Calculated properties

[r2SCAN+rVV10] orthorhombic Ba5Sb4 (100)/cubic ScAuSn (100) junction: work per unit area to separate the interface into two free surfaces = 1.32 J/m2, shortest nearest-neighbour distance across the interface = 2.84 Å, interface dipole = -0.0687 eV
[r2SCAN+rVV10] hexagonal Zr (10-11)/monoclinic Ga4GeO8 (001) junction (remark: this method failed a lab check: work of separation): work per unit area to separate the interface into two free surfaces = 3.74 J/m2
[r2SCAN+rVV10] orthorhombic GeS (100)/tetragonal CuInSe2 (110) junction: work per unit area to separate the interface into two free surfaces = 0.333 J/m2, shortest nearest-neighbour distance across the interface = 2.81 Å, interface dipole = -0.462 eV
[r2SCAN+rVV10] tetragonal Cu2ZnGeSe4 (001)/orthorhombic InVO4 (011) junction: work per unit area to separate the interface into two free surfaces = 0.514 J/m2, shortest nearest-neighbour distance across the interface = 1.97 Å, interface dipole = -0.408 eV
[r2SCAN+rVV10] InSe (0001) [P-6m2]/tetragonal HfO2 (101) junction: work per unit area to separate the interface into two free surfaces = 0.291 J/m2, shortest nearest-neighbour distance across the interface = 3.11 Å, interface dipole = -0.162 eV
[r2SCAN+rVV10] Pm-3m PrB6(111) on Fm-3m Cu(111), fit 2: work per unit area to separate the interface into two free surfaces = 2.22 J/m2, shortest nearest-neighbour distance across the interface = 2.05 Å, contact potential difference Φ(PrB6) − Φ(Cu) = -0.795 eV
[r2SCAN+rVV10] P-31m SrSb2O6(11-20) on P-3m1 SrMg2N2(0001): work per unit area to separate the interface into two free surfaces = 1.85 J/m2, shortest nearest-neighbour distance across the interface = 1.94 Å, interface dipole = 1.93 eV
[r2SCAN+rVV10] cubic HfW2 (111)/hexagonal Mg (0001) junction: work per unit area to separate the interface into two free surfaces = 3.63 J/m2, shortest nearest-neighbour distance across the interface = 2.92 Å, contact potential difference Φ(HfW2) − Φ(Mg) = 1.14 eV
[r2SCAN+rVV10] fcc Pd (110)/emplectite BiCuS2 (100) junction, lattice match 2 (remark: this method failed a lab check: work of separation): work per unit area to separate the interface into two free surfaces = 2.42 J/m2
[r2SCAN+rVV10] two-layer TaS2 slab (remark: this method failed a lab check: work of separation): energy per unit area required to separate the layers = 0.349 J/m2
[r2SCAN+rVV10] cubic GeTe (100)/trigonal CaZn2As2 (0001) junction, lattice match 2: work per unit area to separate the interface into two free surfaces = 0.533 J/m2, shortest nearest-neighbour distance across the interface = 2.75 Å, interface dipole = -0.0101 eV
[r2SCAN+rVV10] TaN (11-20) [P-6m2]/hexagonal Ru (0001) junction, lattice match 3: work per unit area to separate the interface into two free surfaces = 4.26 J/m2, shortest nearest-neighbour distance across the interface = 2.07 Å, contact potential difference Φ(TaN) − Φ(Ru) = -0.503 eV
[r2SCAN+rVV10] B2 HoMg (110)/rhombohedral BaGeF6 (11-20) junction (remark: this method failed a lab check: work of separation): work per unit area to separate the interface into two free surfaces = 2.17 J/m2
[r2SCAN+rVV10] tetragonal WSi2 (001)/rock-salt MgO (100) junction (remark: this method failed a lab check: work of separation): work per unit area to separate the interface into two free surfaces = 0.769 J/m2
[r2SCAN+rVV10] I4/mmm Li2CN2(101) on P42/mnm TiO2(101): work per unit area to separate the interface into two free surfaces = 0.939 J/m2, shortest nearest-neighbour distance across the interface = 1.86 Å, interface dipole = -1.62 eV
[r2SCAN+rVV10] Bi (0001)/Ti-terminated 312 MAX-structured Ti3AlC2 (0001): reversible work per unit area to separate the interface into two free surfaces = 1.84 J/m2, effective work of adhesion min(W_sep, 2γ_metal) = 0.622 J/m2, equilibrium contact angle = 0 °, equilibrium interface separation deq = 2.45 Å
[r2SCAN+rVV10] tetragonal AgInSe2 (101)/tetragonal Ba2ZnN2 (110) junction: work per unit area to separate the interface into two free surfaces = 1.23 J/m2, shortest nearest-neighbour distance across the interface = 2.15 Å, interface dipole = 2.55 eV
[r2SCAN+rVV10] monoclinic Y2SiO5 (10-1)/cubic InSb (100) junction: work per unit area to separate the interface into two free surfaces = 0.652 J/m2, shortest nearest-neighbour distance across the interface = 2.20 Å, interface dipole = -0.224 eV
[r2SCAN+rVV10] cubic BeS (111)B/trigonal CaZn2P2 (0001) junction: work per unit area to separate the interface into two free surfaces = 0.993 J/m2, shortest nearest-neighbour distance across the interface = 2.33 Å, interface dipole = 0.715 eV
[r2SCAN+rVV10] rhombohedral Bi4Se3 (0001)/hexagonal K3As (0001) junction (remark: this method failed a lab check: work of separation): work per unit area to separate the interface into two free surfaces = 0.630 J/m2
[r2SCAN+rVV10] monoclinic HfSe3 (10-1)/cubic CdS (110) junction: work per unit area to separate the interface into two free surfaces = 0.373 J/m2, shortest nearest-neighbour distance across the interface = 2.75 Å, interface dipole = -0.0349 eV
[r2SCAN+rVV10] cubic TiPtGe (110)/c-BN (110) junction: work per unit area to separate the interface into two free surfaces = 1.35 J/m2, shortest nearest-neighbour distance across the interface = 2.04 Å, interface dipole = -0.831 eV
[r2SCAN+rVV10] body-centered tetragonal In (110)/monoclinic Ir4Si5 (001) junction: work per unit area to separate the interface into two free surfaces = 2.28 J/m2, shortest nearest-neighbour distance across the interface = 2.76 Å, contact potential difference Φ(In) − Φ(Ir4Si5) = -0.566 eV
[r2SCAN+rVV10] monoclinic SrBi2O4 (100)/orthorhombic PdSe2 (001) junction: work per unit area to separate the interface into two free surfaces = 0.328 J/m2, shortest nearest-neighbour distance across the interface = 3.40 Å, interface dipole = -0.342 eV
[r2SCAN+rVV10] P21/c As2Se3(010) on Fd-3m La2Zr2O7(110): work per unit area to separate the interface into two free surfaces = 0.316 J/m2, shortest nearest-neighbour distance across the interface = 2.62 Å, interface dipole = 0.358 eV
[r2SCAN+rVV10] rock-salt KI (100)/cubic Si (110) junction, lattice match 2: work per unit area to separate the interface into two free surfaces = 0.230 J/m2, shortest nearest-neighbour distance across the interface = 2.63 Å, interface dipole = -1.24 eV
[r2SCAN+rVV10] tetragonal Mo3B2 (100)/fcc Al (100) junction: work per unit area to separate the interface into two free surfaces = 4.28 J/m2, shortest nearest-neighbour distance across the interface = 2.20 Å, contact potential difference Φ(Mo3B2) − Φ(Al) = -0.446 eV
[r2SCAN+rVV10] NiAl (110)/TaN-terminated TaN (11−21) (ε-TaN type): reversible work per unit area to separate the interface into two free surfaces = 2.91 J/m2, effective work of adhesion min(W_sep, 2γ_metal) = 2.91 J/m2, equilibrium contact angle = 62.8 °, equilibrium interface separation deq = 2.08 Å
[r2SCAN+rVV10] antifluorite Na2O (111)/4H-CdBr2 (0001) [4H polytype] junction: work per unit area to separate the interface into two free surfaces = 0.258 J/m2, shortest nearest-neighbour distance across the interface = 3.33 Å, interface dipole = -0.731 eV
[r2SCAN+rVV10] trigonal PtSe2 (0001)/tetragonal MnPd (110) junction: work per unit area to separate the interface into two free surfaces = 1.39 J/m2, shortest nearest-neighbour distance across the interface = 2.47 Å, contact potential difference Φ(PtSe2) − Φ(MnPd) = 0.736 eV
[r2SCAN+rVV10] tetragonal Sn (100)/cubic YMg (110) junction, lattice match 2: work per unit area to separate the interface into two free surfaces = 2.18 J/m2, shortest nearest-neighbour distance across the interface = 2.93 Å, contact potential difference Φ(Sn) − Φ(YMg) = 0.258 eV
[r2SCAN+rVV10] cubic SrTl (110)/zinc-blende BeTe (110) junction (remark: this method failed a lab check: work of separation): work per unit area to separate the interface into two free surfaces = 0.782 J/m2